Simulation summary

With transition-state theory on PBEsol with r2SCAN+rVV10's prefactor, we obtain for a single Ir adatom at a B-type step on Ir(111) with Si in every other edge site (remark: the same calculation in r2SCAN+rVV10 missed its lab check on barriers; the adatom is metastable, as it's lower once it enters or rearranges the surface; the added element's arrangement is assumed) a rate per path of hopping along the step's foot (25 °C) of 4.1e-11 s⁻¹, a rate per path of hopping along the step's foot (100 °C) of 1.6e-06 s⁻¹, a rate per path of hopping along the step's foot (250 °C) of 0.29 s⁻¹ and a rate per path of hopping along the step's foot (400 °C) of 230 s⁻¹.

Calculations on an Cu monomer at an A step, the kind with square microfacets, on Cu(111) with transition-state theory on PBEsol with r2SCAN+rVV10's prefactor (remark: the same calculation in r2SCAN+rVV10 missed its lab check on barriers) yield a rate per path of hopping along the step's foot (25 °C) of 4e+06 s⁻¹, a rate per path of hopping along the step's foot (100 °C) of 6.4e+07 s⁻¹, a rate per path of hopping along the step's foot (250 °C) of 1.5e+09 s⁻¹ and a rate per path of hopping along the step's foot (400 °C) of 8.8e+09 s⁻¹.

Calculations on a single Rh adatom at an A-type step on Rh(111) with 50% Ag in the edge row, at every other site with transition-state theory on PBEsol (remark: the same calculation in r2SCAN+rVV10 missed its lab check on barriers; the adatom is metastable, as it's lower once it enters or rearranges the surface; the added element's arrangement is assumed) yield a rate per path of hopping along the step's foot (25 °C) of 0.12 s⁻¹, a rate per path of hopping along the step's foot (100 °C) of 63 s⁻¹, a rate per path of hopping along the step's foot (250 °C) of 77000 s⁻¹ and a rate per path of hopping along the step's foot (400 °C) of 4e+06 s⁻¹.